When ScTiBr6 (R-3, #148) is calculated with r²SCAN+D3(BJ) (remark: doubtful: the run may have ended in a false, metastable or unconverged electronic or spin state), the density of states within about 0.2 eV of the Fermi level is 0.594 states/eV per atom.

When BaYPd4 (F-43m) is calculated with PET-OMAD-S (machine-learned potential), the bulk modulus is 103 GPa.

When Ti2VMoS8 (Pmm2) is calculated with DFT (LDA) (remark: doubtful), the extinction coefficient at 589 nm is 1.173.

We ran HSE06+D3 on SbSe2 (C2, #5) and found that its mean distance from the Sb site to its 3 nearest neighbours is 2.763 Å.

When Co4LaCaGe4 (P4/mmm, #123) is calculated with rev-vdW-DF2, the density of states within about 0.2 eV of the Fermi level is 0.713 states/eV per atom.

When C16H2Br2F10N4 (P-1, #2) (at a pressure of 4 GPa) is calculated with HSE06+D3, the calculated smallest direct gap is 2.627 eV and the hole mass (harmonic mean over directions) is 1.982 m_e.

We ran MACE-MPA-0 (machine-learned potential) on VMnCsCl6 (P312, #149) (remark: without LO-TO splitting) and found that its highest zone-center phonon frequency is 299 cm⁻¹.

We ran rVV10 on face-centered cubic Ar (biaxially strained by +1.6% in the (111) plane, cell otherwise fixed) and found that its mean electron effective mass is 0.54 electron masses. Experiment gives unstrained Ar (solid, Fm-3m) an electron mass of 0.45 m_e (from Wannier series of CH3I impurity, impurity exciton spectra).

We ran TASK on CClN (Pmmn, #59) (at a pressure of 1.5 GPa) and found that its mean electron effective mass is 1.07 electron masses.

We ran SevenNet-0 (machine-learned potential) on AlFeCr7Ta3 (P3m1, #156) and found that its volume is 13.5 Å³ per atom.

We ran DFT (r2SCAN) on Bi2SnIn9 (P4/mmm, #123) (remark: doubtful: the k-mesh, or the interpolation on it, may be too coarse) and found that its density of states within about 0.4 eV of the Fermi level is 0.482 states/eV per atom.

When TaPtS4 (P2/m) (at 1 GPa) is calculated with rVV10, the volume is 20.0 Å³ per atom.